monoclinic C₁₈H₁₂Cl₄ (No. 14) | r2SCAN+rVV10 | electron band mass: 4.30 m₀
monoclinic Th₆AsSe₂S₃ (No. 12) | r²SCAN | ħω_p (intraband, unscreened): 4.44 eV | lowest bare plasma energy over all polarisations: 3.97 eV | lowest plasmon frequency: 13.35 eV | localised surface plasmon Q factor (−ε1/ε2) for 633 nm light: 1.5 | total solar absorptance of an opaque surface: 34 % | VLT (10 nm film): 61 %
Mg3Ag3Al2 (Immm) | r²SCAN | Ag–Al nearest-neighbor distance: 2.69 Å | Mg–Ag nearest-neighbor distance: 2.82 Å
SrNiPdO4 (Imma) | r2SCAN+U | hole effective mass along the a axis: 0.81 m₀ | c-axis hole effective mass: 2.0 m₀ | hole effective mass along the b axis: 4.3 m₀
monoclinic PdNi₂Ge₂ (No. 6) | r²SCAN | Ni 3d partial density of states at the Fermi level per eV per Ni atom: 0.48 | Pd 4d partial density of states at the Fermi level per eV per Pd atom: 0.27 | Ge 4s partial density of states at the Fermi level per eV per Ge atom: 0.057 | Ge 4p partial density of states at the Fermi level per eV per Ge atom: 0.32
monoclinic Ga₂Li₂Se₃S (No. 5) | r²SCAN | electron band mass: 0.32 m₀
monoclinic U₂MgCs₂Te₆ (No. 12) | r2SCAN+rVV10 | size of the spin moment per uranium atom with spin-orbit interaction included: 2.06 μB | total spin magnetic moment with spin-orbit coupling: 3.83 μB per formula unit
orthorhombic Ga₃Fe₄Ti (No. 47) | r²SCAN | d ln M/d ln V: 0.94 | incompressibility K: 128 GPa